Computed values

With vdW-DF-C09, we obtain for Ga2Pd3Pt3 in Fmmm, #69 (remark: doubtful: it includes the strain energy of another functional's geometry) an alloy formation enthalpy from the Pm-3m parent compounds Pt3Ga and Pd3Ga of -1.428 meV/atom.
With GGA-PBEsol, we obtain for Ga substituting for Si (next to 4 Si) in SiGe2 in P3m1 (8.33% Ga) a computed maximum bandgap in the neighbourhood of the Fermi energy of 0.296 eV and a computed HOMO-LUMO gap of 0.000 eV.
Calculations on Cl4MgZn in C2/m, #12 (+1.6% biaxial strain in the (100) plane (hexagonal {0001})) with HSE yield a computed maximum bandgap in the neighbourhood of the Fermi energy of 5.803 eV and a computed HOMO-LUMO gap of 5.803 eV.
With r²SCAN, we obtain for neutral Sb_In (site 4 of 4) in AlGaIn4Sb6 in Pm, #6 (24-atom supercell) an average outward relaxation of the first-neighbor shell around the defect of 0.106 angstrom and a largest displacement magnitude among host-lattice atoms of 0.202 angstrom.